Relaxed structures from a DFT study of a Ga dangling bond (backed by three As) near the interface of Al2O3 on In0.5Ga0.5As(110)

They can include metastable forms and reference structures, such as a clean host or a free molecule. Learned potentials proposed many of the starting structures, and made any amorphous part.

A reaction's end (Al60As54Ga30H4In24O90), relaxed in HSE06:
262
Lattice="11.849 0 0 0 12.4576 0 0.4713 -0.3127 30.4117" pbc="T T T"
As 1.654 4.122 0.159
As 1.637 8.221 0.196
As 7.368 8.265 0.188
As 1.638 12.426 0.32
As 7.826 4.146 0.438
Ga 3.105 6.18 0.496
Ga 9.085 1.914 0.649
Ga 8.91 6.463 0.669
Ga 8.953 10.035 0.726
Ga 2.739 10.287 0.841
As 7.757 12.285 0.829
Ga 2.759 2.087 0.884
H 8.576 12.297 2.107
In 0.233 4.115 2.368
In 0.287 8.206 2.444
In 6.127 4.147 2.503
In 6.072 8.196 2.475
In 0.179 12.344 2.504
As 10.501 2.017 2.636
As 4.472 2.098 2.63
As 4.454 6.148 2.586
As 10.453 6.186 2.563
As 4.421 10.24 2.626
As 10.463 10.227 2.644
In 5.855 12.38 2.7
As 1.7 4.087 4.585
As 7.671 4.072 4.62
Ga 9.044 6.155 4.636
As 1.75 8.188 4.623
As 7.638 8.21 4.594
As 1.735 12.367 4.634
Ga 3.074 2.022 4.702
Ga 9.014 1.985 4.656
Ga 3.137 6.123 4.664
Ga 3.082 10.277 4.714
Ga 9.004 10.281 4.66
As 7.61 12.368 4.672
As 10.378 1.967 6.729
In 6.075 4.046 6.712
In 0.119 4.05 6.676
As 4.475 6.113 6.732
As 10.379 6.127 6.719
In 0.119 8.202 6.668
In 6.064 8.192 6.698
As 10.379 10.285 6.711
In 0.132 12.358 6.706
As 4.455 1.984 6.76
As 4.476 10.275 6.752
In 6.053 12.366 6.78
As 1.709 8.191 8.748
Ga 3.06 1.97 8.822
Ga 9.023 1.959 8.821
As 1.691 4.041 8.781
As 7.655 4.03 8.804
Ga 3.073 6.111 8.771
Ga 9.018 6.114 8.802
As 7.655 8.19 8.783
Ga 3.084 10.264 8.805
Ga 9.015 10.275 8.781
As 1.71 12.339 8.797
As 7.646 12.349 8.848
As 4.465 6.092 10.809
In 11.978 8.189 10.832
As 10.366 10.262 10.845
In 6.02 -0.112 10.912
As 4.418 1.946 10.9
As 10.377 1.945 10.909
In 6.032 3.998 10.866
In 11.975 4.015 10.89
As 10.383 6.098 10.881
In 6.049 8.17 10.857
As 4.463 10.245 10.862
In 11.983 12.329 10.893
Ga 3.107 6.093 12.858
Ga 8.934 6.05 12.904
As 1.743 8.173 12.892
Ga 8.908 10.288 12.851
As 7.562 -0.098 13.016
Ga 3.112 1.933 13.024
Ga 8.991 1.921 12.987
As 1.752 4.017 12.956
As 7.58 3.985 12.976
As 7.612 8.149 12.954
Ga 3.161 10.252 12.975
As 1.761 12.297 12.96
In 11.736 8.098 14.74
As 10.278 10.22 14.851
As 10.482 1.905 14.999
In 12.021 3.983 15.035
As 10.305 5.966 14.96
As 4.4 6.094 14.954
As 4.55 10.292 15.048
In 11.94 12.224 14.963
In 6.013 4.013 15.1
In 6.026 8.158 15.055
As 4.466 1.934 15.15
In 6.222 -0.091 15.316
H 2.142 8.998 15.961
Ga 2.6 6.245 16.632
As 1.208 8.221 16.939
Ga 8.948 10.23 16.926
Ga 2.833 1.958 17.029
As 7.894 3.778 16.983
Ga 8.959 5.981 17.038
As 1.786 12.216 16.961
As 7.581 8.047 17.192
Ga 9.583 1.73 17.311
As 1.464 4.14 17.319
Ga 3.319 10.098 17.255
As 7.816 -0.067 17.428
H 7.08 3.85 18.258
O 3.524 6.637 18.256
O 10.363 9.986 18.297
O 10.75 2.825 18.472
O 3.413 1.489 18.924
O 9.953 5.556 18.856
O 10.506 0.489 19.003
O 4.971 4.127 19.132
Al 11.298 4.43 19.091
Al 11.008 11.349 19.206
Al 2.113 0.17 19.313
Al 3.837 8.011 19.345
Al 3.808 5.379 19.421
Al 7.05 8.492 19.633
O 5.236 9.11 19.583
Al 9.747 9.14 19.746
O 8.066 9.916 19.691
O 0.805 11.208 19.764
O 8.774 7.701 19.882
Al 11.167 1.831 19.957
Al 4.014 2.756 19.993
O 6.28 11.622 20.094
O 2.785 4.161 20.231
O 1.109 1.398 20.275
Al 8.994 6.068 20.259
O 2.271 8.388 20.29
O 3.232 11.317 20.267
O 5.935 2.364 20.438
Al 6.232 4.083 20.382
O 0.701 5.749 20.417
O 4.54 6.666 20.41
Al 4.887 10.651 20.388
O 7.342 5.436 20.518
Al 1.92 10.125 20.52
O 10.948 3.631 20.742
O 11.288 8.568 20.679
Al 6.318 0.737 20.775
O 10.087 10.776 20.765
Al 8.094 11.246 20.765
Al 0.802 7.435 20.909
O 8.052 0.578 21.11
O 6.726 8 21.408
Al 1.654 4.668 21.488
Al 5.884 6.417 21.556
O 10.67 1.217 21.677
O 3.547 2.2 21.674
Al 1.86 1.834 21.798
O 5.392 4.605 21.864
O 9.831 5.967 21.873
Al 11.204 9.984 21.971
O 5.24 0.458 22.087
O 1.214 9.983 22.145
O 4.994 10.227 22.146
Al 9.021 1.451 22.234
Al 10.224 4.24 22.242
O 7.765 10.536 22.403
O 1.142 3.249 22.518
O 8.759 3.181 22.614
Al 6.476 9.294 22.568
O 2.613 5.49 22.717
O 0.574 7.122 22.719
O 1.421 0.548 22.961
Al 4.819 2.018 22.992
Al 10.636 7.193 23
Al 11.476 0.46 23.052
O 5.163 6.663 23.139
O 10.435 8.922 23.184
Al 4.312 5.088 23.318
O 11.059 11.278 23.293
Al 4.765 11.657 23.258
O 8.951 0.479 23.713
O 11.142 4.427 23.722
Al 1.969 9.712 23.718
O 2.89 8.232 23.847
O 6.456 2.019 23.884
Al 1.966 6.669 23.919
O 4.286 3.471 24.031
Al 7.964 11.434 23.957
Al 7.612 3.344 24.112
O 3.198 10.958 24.138
O 4.095 0.788 24.163
O 6.153 8.764 24.194
O 6.266 11.743 24.201
Al 0.476 3.036 24.294
O 11.187 1.603 24.356
Al 4.528 7.697 24.401
Al 2.353 0.601 24.487
O 10.134 6.75 24.622
Al 10.727 10.081 24.596
O 6.939 4.793 24.653
O 3.605 6.069 24.902
O 0.704 9.733 24.914
O 2.071 2.279 24.952
O 8.878 10.325 24.957
Al 9.52 1.325 25.224
Al 6.026 0.734 25.263
Al 11.246 5.376 25.261
O 8.831 2.959 25.351
O 0.915 6.436 25.394
Al 3.703 2.832 25.562
O 12.101 3.878 25.854
Al 6.56 8.531 25.909
O 2.058 -0.152 26.045
O 7.732 0.518 25.954
Al 3.32 11.07 25.98
O 7.534 7.039 26.079
O 4.826 8.206 26.123
Al 9.283 7.062 26.154
O 5.02 1.843 26.332
Al 6.858 5.34 26.287
O 4.928 11.488 26.309
O 10.78 10.345 26.373
Al 3.788 5.652 26.632
O 3.001 4.026 26.726
O 10.209 5.68 26.756
O 2.524 9.749 26.826
Al 0.659 9.98 26.77
Al 8.992 10.13 26.78
O 10.102 1.454 26.871
O 7.146 9.848 26.919
O 5.377 5.472 27.066
Al 1.19 6.852 27.143
Al 8.992 3.081 27.154
Al 1.333 3.702 27.246
O 9.457 8.401 27.279
O 2.907 7 27.429
O 7.733 4.332 27.483
Al 3.744 8.603 27.509
O 12.158 8.309 27.582
Al 7.927 0.371 27.716
Al 5.762 10.761 27.682
Al 1.765 0.356 27.821
O 0.951 2.011 27.817
O 0.755 5.301 27.947
O 0.504 11.494 27.956
O 9.082 11.501 27.968
Al 4.965 1.238 28.075
Al 11.093 1.888 28.239
O 6.291 -0.094 28.284
O 3.398 0.584 28.253
O 8.057 2.015 28.27
O 10.411 3.538 28.31
Al 10.869 5.239 28.341
O 4.752 9.605 28.476
Al 10.671 8.279 28.614
Al 10.728 11.509 28.778
Al 6.964 3.338 28.854
O 5.445 2.592 29.017
O 10.52 6.63 29.343
O 10.702 0.737 29.494
O 10.584 9.839 29.481
H 4.648 5.875 29.755
